Formula & System & Theory & Remark & Result \\
\hline
surface reaction cyclo[C(CHCH₃)CHCHCHCH](ads) → cyclo[C(CHCH₃)CCHCHCH](ads) + H(ads) on NiSi(111) with mixed Ni/Si termination & - & rev-vdW-DF2 & this method missed its lab check; the surface itself rearranges & transition-state energy relative to the adsorbed reactant 1.60 eV; apparent activation barrier, referenced to the gas-phase reactant -0.78 eV \\
the reaction CH3CCHCCH2* → CH2CCHCCH2* + H* on Al-terminated θ-CuAl2(001) & - & r2SCAN+rVV10//rev-vdW-DF2 & the same calculation in rev-vdW-DF2 missed its lab check & transition-state energy relative to the adsorbed reactant 1.08 eV \\
reaction Mo(PhEt)2* → Mo(cyclo[C(CHCH3)CHCHCHCHCH])(PhEt)* + H* on Mo(110) precovered with 4.6 H per nm² & 1.75 nm² cell, PhEt: ethylbenzene & optB88-vdW//rev-vdW-DF2 & the same calculation in rev-vdW-DF2 missed its lab check on clean surfaces' barriers & transition-state energy relative to the adsorbed reactant 0.31 eV; transition-state energy relative to that on the clean surface, both referenced to the gas phase 0.10 eV \\
CH₂NC(CH₃)NC(a) → CHNC(CH₃)NC(a) + H(a) on the Ru(0001) facet & - & optB88-vdW//rev-vdW-DF2 & the same calculation in rev-vdW-DF2 missed its lab check & transition-state energy relative to the adsorbed reactant 0.36 eV \\
AlH(CH₃)I(a) → AlH(CH₃)(a) + I(a) on the Al-terminated (110) face of Al₃Ta & - & RPBE//rev-vdW-DF2 & - & transition-state energy relative to the adsorbed reactant 0.36 eV; apparent activation barrier, referenced to the gas-phase reactant -1.03 eV \\
the reaction acac* → CH3C(O)CC(CH3)O* + H* on Al/Rh-terminated RhAl(110) & acac: acetylacetonate & rev-vdW-DF2 & this method missed its lab check & transition-state energy relative to the adsorbed reactant 0.47 eV \\
cyclo[C(CCHO)CCHCHCH]* → cyclo[C(CCO)CCHCHCH]* + H* on Rh(211) & - & rev-vdW-DF2 & this method missed its lab check & transition-state energy relative to the adsorbed reactant 0.70 eV \\
cyclo[CH(SiCl₃)CHCHCHCH]* ⟶ cyclo[CH(SiCl₂)CHCHCHCH]* + Cl* on NiSi₂(111) with Si termination & - & r2SCAN+rVV10//rev-vdW-DF2 & the same calculation in rev-vdW-DF2 missed its lab check & transition-state energy relative to the adsorbed reactant 1.56 eV; apparent activation barrier, referenced to the gas-phase reactant -0.09 eV \\
dissociation of adsorbed AlCl into adsorbed Al and adsorbed Cl on Al/Sc-terminated Al₃Sc(111) & - & r2SCAN+rVV10//rev-vdW-DF2 & the same calculation in rev-vdW-DF2 missed its lab check & transition-state energy relative to the adsorbed reactant 0.43 eV; apparent activation barrier, referenced to the gas-phase reactant -2.09 eV \\
reaction HMe-amd* → Me-amd* + H* on Si-terminated CoSi2(111) & HMe-amd: N,N'-dimethylacetamidine, Me-amd: N,N'-dimethylacetamidinate & RPBE//rev-vdW-DF2 & - & transition-state energy relative to the adsorbed reactant 1.21 eV; apparent activation barrier, referenced to the gas-phase reactant 0.67 eV \\
the reaction cyclo[CH2CH2CH2CHCH]* → cyclo[CH2CH2CHCHCH]* + H* on N-terminated ε-TaN(10-11) & - & rev-vdW-DF2 & this method missed its lab check & transition-state energy relative to the adsorbed reactant 0.65 eV; apparent activation barrier, referenced to the gas-phase reactant -1.39 eV \\
dissociation of adsorbed AlH₃ into adsorbed AlH₂ and an adsorbed H atom on Al-terminated γ-TiAl(110) & - & rev-vdW-DF2 & this method missed its lab check & transition-state energy relative to the adsorbed reactant 0.01 eV; apparent activation barrier, referenced to the gas-phase reactant -2.01 eV \\
Ti(CH₃)(NH)Cl₃* dissociation into Ti(CH₃)Cl₃* and NH* on the N/Ti-terminated TiN(100) surface & - & r2SCAN+rVV10//rev-vdW-DF2 & the same calculation in rev-vdW-DF2 missed its lab check; the barrier may be too low, as DFT didn't follow the whole path & transition-state energy relative to the adsorbed reactant 2.09 eV \\
reaction NO* → N* + O* on Mo/Si-terminated tetragonal MoSi2(110) & - & optB88-vdW//rev-vdW-DF2 & the same calculation in rev-vdW-DF2 missed its lab check & transition-state energy relative to the adsorbed reactant 0.00 eV \\
reaction AlH3(N(CH3)3)* → AlH3* + N(CH3)3* on Al/Ni-terminated NiAl(110) precovered with 2.4 acac per nm² & 1.64 nm² cell, acac: acetylacetonate & RPBE//rev-vdW-DF2 & - & transition-state energy relative to the adsorbed reactant 0.12 eV; apparent activation barrier, referenced to the gas-phase reactant 0.21 eV \\
CHCHCHCO(a) → CHCHCHC(a) + O(a) on the Cu(111) facet & - & RPBE//rev-vdW-DF2 & - & transition-state energy relative to the adsorbed reactant 1.66 eV \\
elementary step N₂H₄* → NH₂NH* + H* on NH-covered Ir(111) with 3.9 preadsorbed NH per nm² & simulation cell of 1.03 nm² in the surface plane & r2SCAN+rVV10//rev-vdW-DF2 & the same calculation in rev-vdW-DF2 missed its lab check on clean surfaces' barriers; the layer has a lower arrangement that the search missed; the search may have missed a lower arrangement of the layer & transition-state energy relative to the adsorbed reactant 0.69 eV; reverse barrier height, E_b,rev, from products at infinite separation on the surface 0.72 eV; transition-state energy relative to that on the clean surface, both referenced to the gas phase 0.49 eV \\
AlCl₃(a) → AlCl₂(a) + Cl(a) on the Al-terminated (110) face of Al₃Ti & - & r2SCAN+rVV10//rev-vdW-DF2 & the same calculation in rev-vdW-DF2 missed its lab check & transition-state energy relative to the adsorbed reactant 0.29 eV; apparent activation barrier, referenced to the gas-phase reactant -1.86 eV \\
CH₃C(C)(CH₃)NH₂(ads) → CH₃C(C)CH₃(ads) + NH₂(ads) on Ni(111) & - & rev-vdW-DF2 & this method missed its lab check & transition-state energy relative to the adsorbed reactant 1.05 eV \\
H loss from Si₃H₈* to form SiH₃SiH₂SiH₂* and H* on the Si-terminated (111) facet of C54-type TiSi₂ already bearing 10.3 Cl adatoms per nm² & simulation cell of 1.36 nm² in the surface plane & rev-vdW-DF2 & this method missed its lab check on clean surfaces' barriers; the surface itself rearranges; the layer rearranges into a lower form than its reference; an adsorbed state may be short-lived; it may split as it lands; the layer has a lower arrangement that the search missed; counts from the reactant's rearranged layer; the top may be too high, as its layer is in a higher form than the reactant's; may include a further rebuilding of the surface & transition-state energy relative to the adsorbed reactant 1.97 eV \\
dissociation of adsorbed Al(C₂H₅) into Al* and C₂H₅* on Al/Ir-terminated IrAl(110) & - & rev-vdW-DF2 & this method missed its lab check; a much lower path may exist & transition-state energy relative to the adsorbed reactant 1.51 eV \\
the reaction Mo(CO)4* → Mo(CO)3* + CO* on Mo/N-terminated β-Mo2N(001) & - & rev-vdW-DF2 & this method missed its lab check; a bond is so stretched that an adsorbate may be little more than its pieces; a ligand is bound by another atom than usual; the saddle has no imaginary mode on a rigid slab & transition-state energy relative to the adsorbed reactant 0.45 eV \\
elementary step Pt(CO)₂* → Pt(CO)* + CO* on Si-terminated PtSi(011) (b < a < c setting) & - & RPBE//rev-vdW-DF2 & - & transition-state energy relative to the adsorbed reactant 0.75 eV \\
the reaction star-C4* → CCC* + C* on Si-terminated IrSi(011) (axes b < a < c) & star-C4: three bare carbon atoms around a fourth & rev-vdW-DF2 & this method missed its lab check & transition-state energy relative to the adsorbed reactant 1.34 eV \\
CHCHCCHCH* → CHCHC* + C₂H₂* on Ni-terminated δ-Ni₂Si(100) (b < a < c) & - & optB88-vdW//rev-vdW-DF2 & the same calculation in rev-vdW-DF2 missed its lab check & transition-state energy relative to the adsorbed reactant 1.46 eV \\